Calculated properties

formula & case & functional & remark & transition level below conduction band (0/-2) [eV] \\
\hline
O_i in a-Ga-Zn-O (Ga:Zn = 5:1) & at a site where it rests at charge 0 as a peroxide ion, with O bonded to Ga at 1.87 Å, and O bonded to Ga at 1.87 Å, Ga at 2.11 Å & HSE06 (relaxed in HSE06) & a learned potential made the glass; not checked against measurements, and a related check on crystals missed; the RPA puts such levels lower in energy; one site in one model; includes a lasting rearrangement of the glass & 1.92 \\